Task: estimate the DFT (PBEsol) result for Al4CuNi4Ir [Cm, #8] ((100)-plane biaxial strain: +3%, cell clamped out of plane).
Answer: average distance from each atom to its closest neighbor 2.482 angstrom, shortest Cu–neighbor distance in the first coordination shell 2.546 angstrom and d_max from Cu to its first coordination shell 2.731 angstrom

Task: estimate the DFT (r2SCAN) result for ordered Mg0.5Zn1.5La [P4/mmm, #123] (under +3% shear between [110] and [001]).
Answer: average distance from each atom to its closest neighbor 3.015 angstrom, shortest Mg–neighbor distance in the first coordination shell 2.848 angstrom and d_max from Mg to its first coordination shell 2.932 angstrom